First-principles data

PBE run on CrTaC₂ [R3̄m] finished: heat of formation = -0.2 eV/atom